[r²SCAN with HSE06 band edges] Ca5Si2N6 in C2/m, Si on N's site, site 4i at 0.39 0 0.58: unpaired electrons (charge +3) = 0.00, unpaired electrons (charge 0) = 1, unpaired electrons (charge -1) = 0.00
[r²SCAN+rVV10 with HSE06 band edges] CdZnTe2 in Cm, Te on Zn's site, site 2a at 0.75 0 0.42: unpaired electrons (charge +2) = 0.00, unpaired electrons (charge +1) = 1, unpaired electrons (charge 0) = 0.00, unpaired electrons (charge -1) = 1, unpaired electrons (charge -2) = 0.00
[r²SCAN with HSE06 band edges] wolframite-type scandium orthotantalate, tantalum self-interstitial (Ta_i): unpaired electrons (charge +5) = 0.00, unpaired electrons (charge +4) = 1, unpaired electrons (charge +3) = 0.00, unpaired electrons (charge +2) = 1, unpaired electrons (charge +1) = 0.00, unpaired electrons (charge 0) = 1
[r²SCAN with HSE06 band edges] CaAgP in P-62m, substitutional chromium impurity at the calcium site (Cr_Ca): unpaired electrons (charge 0) = 4, unpaired electrons (charge -1) = 5
[r²SCAN with HSE06 band edges] Pb4O(BO3)(PO4) in P2_1/c, substitutional nitrogen impurity at the oxygen site (N_O), site multiplicity 4, Wyckoff letter e, coordinates 0.21 0.72 0.16 (remark: further charges may be stable): unpaired electrons (charge +3) = 2, unpaired electrons (charge +1) = 0.00, unpaired electrons (charge 0) = 1, unpaired electrons (charge -1) = 0.00
[r²SCAN+rVV10 with HSE06 band edges] molybdenum sulfoselenide in P-3m1, substitutional nitrogen impurity at the sulfur site (N_S): unpaired electrons (charge 0) = 1, unpaired electrons (charge -1) = 0.00
[r²SCAN+rVV10 with HSE06 band edges] Te2O3F2 in P-1, C on O's site, site 2i at 0.01 0.87 0.7 (remark: further charges may be stable): unpaired electrons (charge +4) = 0.00, unpaired electrons (charge +3) = 1, unpaired electrons (charge +2) = 0.00, unpaired electrons (charge -2) = 0.00
[r²SCAN with HSE06 band edges] AlVO4 in C2/m, Al vacancy (remark: further charges may be stable): unpaired electrons (charge +3) = 0.00, unpaired electrons (charge +2) = 1, unpaired electrons (charge +1) = 2, unpaired electrons (charge -3) = 0.00
[r²SCAN with HSE06 band edges] silver(I) orthoborate in R-3c, substitutional beryllium impurity at the boron site (Be_B) (remark: further charges may be stable): unpaired electrons (charge 0) = 1, unpaired electrons (charge -1) = 0.00
[r²SCAN with HSE06 band edges] Na2Li(NH2)3 in P4_2/m, nitrogen self-interstitial (N_i): unpaired electrons (charge +1) = 0.00, unpaired electrons (charge 0) = 1, unpaired electrons (charge -1) = 0.00
[r²SCAN with HSE06 band edges] wurtzite beryllium selenide in P6_3mc, substitutional aluminum impurity at the beryllium site (Al_Be): unpaired electrons (charge +1) = 0.00, unpaired electrons (charge 0) = 1, unpaired electrons (charge -1) = 0.00
[r²SCAN with HSE06 band edges] BaAl4O7 in Pmn2_1, substitutional potassium impurity at the barium site (K_Ba) (remark: further charges may be stable): unpaired electrons (charge 0) = 1, unpaired electrons (charge -1) = 0.00
[r²SCAN with HSE06 band edges] ilmenite-type magnesium metagermanate, oxygen-site vacancy (V_O): unpaired electrons (charge +2) = 0.00, unpaired electrons (charge +1) = 1, unpaired electrons (charge 0) = 0.00, unpaired electrons (charge -1) = 1
[r²SCAN with HSE06 band edges] LiCa7Ge3H3 in Pnma, substitutional sodium impurity at the calcium site (Na_Ca), 8d site (0.09, 0.11, 0.94): unpaired electrons (charge 0) = 1, unpaired electrons (charge -1) = 0.00
[r²SCAN with HSE06 band edges] MgGa2SiAs4 in I-42m, arsenic-site vacancy (V_As): unpaired electrons (charge +1) = 0.00, unpaired electrons (charge 0) = 1, unpaired electrons (charge -1) = 0.00, unpaired electrons (charge -2) = 1
[r²SCAN+rVV10 with HSE06 band edges] layered monoclinic germanium disulphide, substitutional aluminum impurity at the germanium site (Al_Ge), site multiplicity 4, Wyckoff letter e, coordinates 0.17 0.69 0.78: unpaired electrons (charge +1) = 0.00, unpaired electrons (charge 0) = 1, unpaired electrons (charge -1) = 0.00
[r²SCAN with HSE06 band edges] Mg2(SeO3)F2 in Pnma, fluorine-site vacancy (V_F) (remark: further charges may be stable): unpaired electrons (charge +1) = 0.00, unpaired electrons (charge 0) = 1, unpaired electrons (charge -1) = 0.00
[r²SCAN with HSE06 band edges] Ag2TeS3 in Cc, substitutional nitrogen impurity at the sulfur site (N_S), Wyckoff position 4a (0.23, 0.23, 0.1) (remark: further charges may be stable): unpaired electrons (charge +2) = 1, unpaired electrons (charge +1) = 0.00, unpaired electrons (charge -1) = 0.00
[r²SCAN with HSE06 band edges] Cu2BeSnSe4 in I-4, Sn vacancy: unpaired electrons (charge +2) = 0.00, unpaired electrons (charge +1) = 1, unpaired electrons (charge 0) = 0.00, unpaired electrons (charge -2) = 2, unpaired electrons (charge -3) = 1
[r²SCAN with HSE06 band edges] marcasite FeTe2 in Pnnm, O on Te's site (remark: further charges may be stable): unpaired electrons (charge +1) = 3, unpaired electrons (charge -1) = 1
[r²SCAN with HSE06 band edges] Zn3GaAlSe6 in R3, Mg on Ga's site (remark: further charges may be stable): unpaired electrons (charge 0) = 1, unpaired electrons (charge -1) = 0.00
[r²SCAN+rVV10 with HSE06 band edges] Mg2HgCdSe4 in I-42m, substitutional lithium impurity at the cadmium site (Li_Cd): unpaired electrons (charge +1) = 0.00, unpaired electrons (charge 0) = 1, unpaired electrons (charge -1) = 0.00
[r²SCAN with HSE06 band edges] NASICON-type NaHf2(AsO4)3, substitutional aluminum impurity at the hafnium site (Al_Hf) (remark: further charges may be stable): unpaired electrons (charge 0) = 1, unpaired electrons (charge -1) = 0.00
[r²SCAN with HSE06 band edges] Bi2(SeO3)2(SeO4) in C2/c, F on O's site, site 8f at 0.21 0.4 0.02: unpaired electrons (charge +1) = 0.00, unpaired electrons (charge 0) = 1, unpaired electrons (charge -1) = 0.00
[r²SCAN with HSE06 band edges] calcium difluoride in Fm-3m, substitutional sodium impurity at the calcium site (Na_Ca) (remark: further charges may be stable): unpaired electrons (charge 0) = 1, unpaired electrons (charge -1) = 0.00
[r²SCAN+rVV10 with HSE06 band edges] Sr2YAlTe5 in Cmc2_1, aluminum-site vacancy (V_Al): unpaired electrons (charge +2) = 1, unpaired electrons (charge +1) = 0.00, unpaired electrons (charge -1) = 0.00, unpaired electrons (charge -2) = 1, unpaired electrons (charge -3) = 0.00
[r²SCAN with HSE06 band edges] Ba2Y2O5 in C2/m, interstitial Ba (remark: further charges may be stable): unpaired electrons (charge +2) = 0.00, unpaired electrons (charge +1) = 1
[r²SCAN with HSE06 band edges] wurtz-stannite AgCd2GaS4, substitutional magnesium impurity at the gallium site (Mg_Ga): unpaired electrons (charge 0) = 1, unpaired electrons (charge -1) = 0.00
[r²SCAN with HSE06 band edges] tetragonal zirconium(IV) oxide, substitutional aluminum impurity at the zirconium site (Al_Zr): unpaired electrons (charge +3) = 0.00, unpaired electrons (charge +2) = 1, unpaired electrons (charge +1) = 0.00, unpaired electrons (charge -1) = 0.00
[r²SCAN+rVV10 with HSE06 band edges] tungsten tetrabromide oxide in I4, oxygen-on-bromine antisite defect (O_Br): unpaired electrons (charge +1) = 0.00, unpaired electrons (charge 0) = 1, unpaired electrons (charge -1) = 0.00
[r²SCAN with HSE06 band edges] AgSnO(AsO4) in C2/c, substitutional aluminum impurity at the tin site (Al_Sn) (remark: further charges may be stable): unpaired electrons (charge 0) = 1, unpaired electrons (charge -1) = 0.00
[r²SCAN with HSE06 band edges] Sr2MgMoO6 in I4/m, Mg on Sr's site: unpaired electrons (charge +3) = 1, unpaired electrons (charge +2) = 0.00, unpaired electrons (charge 0) = 0.00